Calculated properties

With r2SCAN+rVV10//rev-vdW-DF2, we obtain for the reaction Cu(hfac)(vtms)(g) + 8 O3(g) + 5/2 H2(g) → Cu(s) + vtms(g) + 5 CO2(g) + 8 O2(g) + 6 HF(g) (hfac: hexafluoroacetylacetonate, vtms: vinyltrimethylsilane, SiC5H12) (remark: this method missed its lab check, putting depositions too far uphill) a ΔE_elec of reaction of -33.25 eV, a thermodynamic driving force as ΔG of reaction at 200 °C, each gas at 1 bar of -39.17 eV, a thermodynamic driving force as ΔG of reaction at 300 °C, each gas at 1 bar of -40.46 eV and a thermodynamic driving force as ΔG of reaction at 400 °C, each gas at 1 bar of -41.73 eV. With a mean-field microkinetic model on rev-vdW-DF2 (worse than guessing on published processes), we obtain for MoSi₂ thermal ALD with an ABC sequence of MoBr₄, Si₂Cl₆ and H₂ on Si-terminated hexagonal MoSi₂(101̄1) (doses: 10 Pa for 2 s then 100 Pa for 10 s then 100 Pa for 10 s, with 5 s purges) (remark: this model missed its lab check; growth from the precursor alone may be false; some by-products' volatility is assumed; saturation is unsure, as dense layers rebuild the surface; no growth of MoSi2, with solid MoBr2 favoured; that may be false, as this functional puts deposition too far uphill) a net Mo atom uptake per ALD cycle at 100 °C of 0.00 atoms/nm² and a net Si atom uptake per ALD cycle at 100 °C of 0.00 atoms/nm². With HSE06 hybrid DFT, we obtain for a Pd interstitial in monoclinic ordered Sc₀.₁₂₅Al₀.₈₇₅N [Cm] (chemically ordered alloy) (remark: a lower state may be missing; a charge may not be stable; a further charge may be stable; this method missed its lab check) a lowest thermodynamically stable charge state of -2 e. Calculations on interstitial N paired with Ta substituting for Mo in cubic Mo [Im3̄m] (108-site supercell, pair separation 3.55 Å, 2 common host neighbors, N coordinated by 6 Mo) with r2SCAN meta-GGA yield a V_rel(pair) − ΣV_rel(isolated defects) of 0.0 Å3, a maximum host-atom displacement of 0.36 Å, a QTAIM atomic charge q(Ta) of 0.61 e, a minimum Ta-Mo distance of 2.75 Å, an off-centre shift of tantalum relative to its lattice site of 0.02 Å and a QTAIM atomic charge q(N) of -1.51 e. With r2SCAN ΔSCF, we obtain for an In atom (with a share of the trapped electrons; neighbours O at 2.08, 2.25, 2.36 and 2.49 Å; nearest metal Zn at 2.76 Å; 1.8 Å from the defect) at an O vacancy with one H 4.4 Å away (charge -1; as H on metal; the missing O was bonded to 2 In and 2 Zn; the metals nearest to the vacant site are In at 1.8 Å, In at 2.0 Å, Zn at 2.2 Å, Zn at 3.2 Å and In at 3.5 Å) in amorphous indium zinc oxide with an atomic In:Zn ratio of 2:1 (remark: not checked against measurements; a learned potential made the glass; the structure isn't a minimum in HSE06; it may ionize in a larger cell; metals trap two of the electrons, and in HSE06 such forms are almost never as stable as charge +1; without the cell's charged background, about 0.2 eV higher per unit of positive charge) a ΔEB(In 3d) with respect to the pristine-film In average of -0.31 eV. Calculations on the gas-phase protolysis TiCpCl3 + HI → TiCl3I + CpH with ωB97M-V//ωB97X-D3(BJ) (remark: this method missed its lab check on activation energies) yield an activation enthalpy at 298 K relative to the separated reactants on the singlet surface of 162.7 kJ mol⁻¹. With optB86b-vdW on r2SCAN geometries, we obtain for a Hf-for-Al substitution in cubic PtAl₂ [Fm3̄m] (remark: not checked against measurements) a Hf impurity formation energy, referenced to bulk Hf and bulk Al of 0.46 eV. Calculations on an ordered monolayer of the carboxylic acid C7HF5O2 (R-COOH → RCOO* + H*, R = pentafluorophenyl, H* on a surface anion) on bare anatase TiO2(101) (2.07 molecules per nm², 2 per cell) with rev-vdW-DF2 (remark: this kind of calculation missed its lab check; such tilts were far too large) yield a mean θ_tilt (tail axis to surface normal) of 51.5 °.